Simulation summary

Task: estimate the r2SCAN+rVV10 result for tetragonal Zr2PbO2 (#139).
Answer: density of states within about 0.4 eV of the Fermi level 0.427 states/eV per atom

Q: What does r2SCAN give for Nb7MoC4 (P3m1)?
A: The density of states within about 0.4 eV of the Fermi level is 0.419 states/eV per atom, the highest zone-centre vibration of the computed cell is 641.6 cm⁻¹ and the energy of mixing from Mo2C and Nb2C in the P-3m1 structure is -6.672 meV/atom.

Task: estimate the PBEsol result for Hf2S (P-3m1).
Answer: density of states within about 0.4 eV of the Fermi level 0.335 states/eV per atom and highest zone-centre vibration of the computed cell 360.4 cm⁻¹

Q: What does HSE06 give for InGaS2 (I4/mcm)?
A: The density of states within about 0.4 eV of the Fermi level is 0.072 states/eV per atom.

Task: estimate the HISS+SOC result for triclinic ordered Ta0.5Nb0.5W5 (#2).
Answer: density of states within about 0.4 eV of the Fermi level 0.221 states/eV per atom and energy of mixing from TaW5 and NbW5 in the C2/m structure -0.012 meV/atom

Q: What does PBEsol give for MgHg3Ir2Cu6 (R3m)?
A: The density of states within about 0.4 eV of the Fermi level is 0.439 states/eV per atom, the shear modulus (Hill average) is 45.87 GPa, the Young's modulus (Hill average) is 124.8 GPa, the highest zone-centre vibration of the computed cell is 314.9 cm⁻¹, the energy of mixing from Mg2IrCu3 and Hg2IrCu3 in the R-3m structure is -22.67 meV/atom and the Poisson's ratio (Hill average) is 0.360.

Task: estimate the PBEsol+SOC result for orthorhombic Fe2InB2 (#65).
Answer: density of states within about 0.4 eV of the Fermi level 0.479 states/eV per atom, largest spin moment on one atom 1.148 μB and largest orbital moment on one atom, in size 0.020 μB

Task: estimate the HSE12s result for trigonal Ti5VAl2C4 (#156).
Answer: density of states within about 0.4 eV of the Fermi level 0.270 states/eV per atom

Q: What does LAK give for orthorhombic In6NPSb4 (#25)?
A: The density of states within about 0.4 eV of the Fermi level is 0.081 states/eV per atom.

Q: What does HSEsol give for W3TiSe4Te4 (Pmm2)?
A: The density of states within about 0.4 eV of the Fermi level is 0.234 states/eV per atom.

Task: estimate the r2SCAN result for trigonal W2RhCuAl8 (#149).
Answer: density of states within about 0.4 eV of the Fermi level 0.476 states/eV per atom

Task: estimate the r2SCAN+SOC result for rhombohedral Ni2PtAg3Bi6 (#148) ((0001)-plane biaxial strain: -1%).
Answer: density of states within about 0.4 eV of the Fermi level 0.371 states/eV per atom, energy relative to the unstrained cell 1.446 meV/atom and mean in-plane stress, positive in tension -1.038 GPa

Task: estimate the optB86b-vdW+SOC result for orthorhombic Pd4Ni (#69).
Answer: density of states within about 0.4 eV of the Fermi level 1.556 states/eV per atom, largest spin moment on one atom 0.845 μB and largest orbital moment on one atom, in size 0.086 μB

Q: What does PBEsol+SOC give for monoclinic MnWPt10 (#12) (remark: not the ground state; doubtful)?
A: The density of states within about 0.4 eV of the Fermi level is 0.916 states/eV per atom.

Task: estimate the PBEsol+U result for GdFe2Si2 (I4/mmm).
Answer: density of states within about 0.4 eV of the Fermi level 0.934 states/eV per atom and largest spin moment on one atom 6.898 μB

Task: estimate the HSE06 result for tetragonal Hf3NbRu2Zn2 (#107).
Answer: density of states within about 0.4 eV of the Fermi level 0.460 states/eV per atom, shear modulus (Hill average) 70.02 GPa, Young's modulus (Hill average) 183.9 GPa, highest zone-centre vibration of the computed cell 222.4 cm⁻¹, energy of mixing from Hf2RuZn and Nb2RuZn in the P4/mmm structure 32.99 meV/atom and Poisson's ratio (Hill average) 0.313

Task: estimate the HSE06 result for trigonal Ti3Ta3Al2C4 (#156).
Answer: density of states within about 0.4 eV of the Fermi level 0.246 states/eV per atom

Task: estimate the r2SCAN result for orthorhombic cobalt monogermanide (#62).
Answer: density of states within about 0.4 eV of the Fermi level 0.742 states/eV per atom and highest zone-centre vibration of the computed cell 303.6 cm⁻¹

Q: What does optB88-vdW give for monoclinic Sn7Ge6Pb3 (#6)?
A: The density of states within about 0.4 eV of the Fermi level is 0.142 states/eV per atom.

Q: What does PBEsol give for BaPbIn2N2 (Imma)?
A: The density of states within about 0.4 eV of the Fermi level is 0.309 states/eV per atom.

Task: estimate the r2SCAN-L result for Au3SnSb2 (Fmmm).
Answer: density of states within about 0.4 eV of the Fermi level 0.468 states/eV per atom

Task: estimate the r2SCAN result for cubic niobium (#223).
Answer: density of states within about 0.4 eV of the Fermi level 1.316 states/eV per atom and highest zone-centre vibration of the computed cell 230.4 cm⁻¹

Q: What does HSE12s give for hcp calcium?
A: The density of states within about 0.4 eV of the Fermi level is 1.015 states/eV per atom.

Task: estimate the r2SCAN result for monoclinic ZrScV10 (#12).
Answer: density of states within about 0.4 eV of the Fermi level 1.508 states/eV per atom